Calculated properties

Compound, System, Theory, Remark, Result
neutral Co atom interacting with a neutral Re atom in vacuum, "lowest electronic state found, relative to the separated-atom limit", scalar-relativistic Hartree-Fock, not checked against measurements, E_int at R = 0.3 Å 11014.6 eV; E_int at R = 0.35 Å 7272.3 eV; E_int at R = 0.4 Å 4902.4 eV; E_int at R = 0.45 Å 3417.4 eV; E_int at R = 0.5 Å 2449.6 eV; E_int at R = 0.6 Å 1316.9 eV
neutral Nb atom interacting with a neutral W atom in vacuum, "lowest electronic state found, relative to the separated-atom limit", scalar-relativistic PBE0, not checked against measurements, E_int at R = 0.8 Å 607.5 eV; E_int at R = 0.9 Å 359.9 eV; E_int at R = 1 Å 214.1 eV
neutral Cr atom interacting with a neutral Ag atom in vacuum, "lowest electronic state found, relative to the separated-atom limit", scalar-relativistic PBE0, not checked against measurements, E_int at R = 1.2 Å 54.36 eV; E_int at R = 1.3 Å 36.22 eV; E_int at R = 1.4 Å 23.52 eV; E_int at R = 1.5 Å 15.31 eV; E_int at R = 1.6 Å 9.891 eV; E_int at R = 1.8 Å 3.671 eV
an isolated pair of neutral Fe and Rh atoms, "lowest electronic state found, relative to the separate atoms", scalar-relativistic CCSD(T), "not checked against measurements; less sure, as one determinant describes the pair poorly", E_int at R = 1.5 Å 6.820 eV; E_int at R = 1.8 Å -0.968 eV; E_int at R = 2 Å -2.026 eV
neutral Ne atom interacting with a neutral Ir atom in vacuum, "lowest electronic state found, relative to the separated-atom limit", scalar-relativistic Hartree-Fock, "not checked against measurements; lacks spin-orbit coupling, which matters here", E_int at R = 2.6 Å 0.408 eV; E_int at R = 2.8 Å 0.248 eV
neutral Cl atom interacting with a neutral Mo atom in vacuum, "lowest electronic state found, relative to the separated-atom limit", scalar-relativistic CCSD(T), not checked against measurements, E_int at R = 0.7 Å 467.7 eV; E_int at R = 0.8 Å 294.7 eV; E_int at R = 0.9 Å 184.8 eV; E_int at R = 1 Å 115.9 eV; E_int at R = 1.1 Å 74.52 eV; E_int at R = 1.2 Å 47.90 eV
neutral V atom interacting with a neutral Cs atom in vacuum, "lowest electronic state found, relative to the separated-atom limit", scalar-relativistic CCSD(T), "not checked against measurements; less sure, as one determinant describes the pair poorly", E_int at R = 1.5 Å 25.37 eV; E_int at R = 1.6 Å 17.25 eV; E_int at R = 2.2 Å 1.630 eV; E_int at R = 2.4 Å 0.641 eV; E_int at R = 2.6 Å 0.046 eV; E_int at R = 2.8 Å -0.298 eV
neutral Co atom interacting with a neutral Pt atom in vacuum, "lowest electronic state found, relative to the separated-atom limit", scalar-relativistic Hartree-Fock, not checked against measurements, E_int at R = 0.8 Å 422.5 eV; E_int at R = 0.9 Å 249.8 eV
neutral Y atom interacting with a neutral Sb atom in vacuum, "lowest electronic state found, relative to the separated-atom limit", scalar-relativistic CCSD(T), not checked against measurements, E_int at R = 1.5 Å 36.47 eV; E_int at R = 1.8 Å 11.00 eV; E_int at R = 2 Å 3.820 eV; E_int at R = 2.2 Å -0.006 eV; E_int at R = 2.4 Å -1.669 eV
neutral Na atom interacting with a neutral Te atom in vacuum, "lowest electronic state found, relative to the separated-atom limit", scalar-relativistic MP2, not checked against measurements, E_int at R = 1.3 Å 27.94 eV; E_int at R = 1.4 Å 19.22 eV; E_int at R = 1.5 Å 13.32 eV; E_int at R = 1.6 Å 9.163 eV; E_int at R = 1.8 Å 3.907 eV; E_int at R = 2 Å 1.056 eV
neutral Li atom interacting with a neutral K atom in vacuum, "lowest electronic state found, relative to the separated-atom limit", scalar-relativistic r2SCAN, not checked against measurements, E_int at R = 1.2 Å 12.65 eV; E_int at R = 1.3 Å 8.878 eV; E_int at R = 1.4 Å 6.360 eV; E_int at R = 1.5 Å 4.669 eV; E_int at R = 1.6 Å 3.515 eV; E_int at R = 1.8 Å 2.104 eV
neutral K atom interacting with a neutral Tl atom in vacuum, "lowest electronic state found, relative to the separated-atom limit", scalar-relativistic Hartree-Fock, "not checked against measurements; lacks spin-orbit coupling, which matters here", E_int at R = 1 Å 182.9 eV; E_int at R = 1.1 Å 123.7 eV; E_int at R = 1.2 Å 85.37 eV; E_int at R = 1.3 Å 59.74 eV; E_int at R = 1.4 Å 42.27 eV; E_int at R = 1.5 Å 30.21 eV